Calculated properties

## trigonal Mg<sub>2</sub>Ti<sub>4</sub>O<sub>9</sub> (space group P-3c1)
r2SCAN+U results
m<sub>h</sub>* (ab plane): 4.2 m₀
hole effective mass along the c axis: 16 m₀

## monoclinic NaBa<sub>4</sub>Pu<sub>3</sub>O<sub>12</sub> (space group C2/m)
r²SCAN results
hole eff. mass (b direction): 3.6 m₀
hole effective mass m<sub>h</sub>* normal to the (001) plane: 4.7 m₀

## rhombohedral Fr<sub>4</sub>CdNi<sub>3</sub>F<sub>12</sub> (space group R-3m)
r2SCAN+U results
m<sub>h</sub>* (ab plane): 33 m₀

## Cs4AsBr (space group No. 15)
r2SCAN+rVV10 results
effective hole mass along a direction tilted 10° from the c axis: 4.3 m₀
effective hole mass along a direction tilted 10° from the normal to the b–c plane: 7.0 m₀
hole eff. mass (b direction): 9.5 m₀

## bulk Janus 3R-MoSeS
r2SCAN+rVV10 results
m<sub>h</sub>* (ab plane): 0.74 m₀
hole effective mass along the c axis: 1.1 m₀

## Yb3O4Br (space group Cmcm)
r²SCAN results
hole effective mass along the a axis: 2.8 m₀
hole effective mass along the c axis: 4.2 m₀
hole eff. mass (b direction): 9.1 m₀

## orthorhombic CsAgPuTe<sub>3</sub> (space group Cmcm)
r2SCAN+rVV10 results
hole effective mass along the c axis: 0.98 m₀
hole effective mass along the a axis: 1.4 m₀

## orthorhombic ZnNiGeO<sub>4</sub> (space group Cmcm)
r2SCAN+U results
hole effective mass along the a axis: 1.4 m₀
hole eff. mass (b direction): 3.3 m₀
hole effective mass along the c axis: 3.7 m₀